Calculated properties

At the ωB97M-V//ωB97X-D3(BJ) level, gaseous GeF (name: fluorogermylidyne radical) shows an E(cation, optimized) − E(cation, neutral geometry) of -0.10 eV and an anion relaxation energy (E_relaxed − E_neutral geometry) of -0.08 eV.

At the PBEsol + Kubo-Greenwood level, randomly placed Al vacancies in Al2Ca in Fd-3m (5.9 per 100 lattice sites, or 9% of the Al sites, atoms at rest, averaged over directions) (remark: not checked against measurements) shows a ρ_0 of 56.3 μΩ cm and a specific residual resistivity of the defects ρ_0/c of 9.6 μΩ cm per % of sites.